1. Sr₃SeF₃ [R3̄], neutral interstitial selenium, 28-atom cell, from the pure elements: SevenNet-0 (machine-learned potential) formation energy E_f -4.87 eV
2. KBiSe2 [R3m], neutral Bi vacancy, 28-atom cell, from the pure elements: PBEsol+D3 (remark: doubtful: it includes the strain energy of another functional's geometry) formation energy E_f 4.81 eV